- zirconium diffusion along the coincidence-site-lattice interface between iridium (111) and titanium-terminated TiN(111), matched at 16:13 surface cells, rotated by 13.9°, TiN strained by 0.8% and 0.8%: RPBE (remark: the same calculation in r2SCAN missed its lab check; an idealized interface; metastable, as the host can rebuild around the defect) substitutional zirconium–iridium vacancy pair energy relative to the most stable zirconium state there 0.86 eV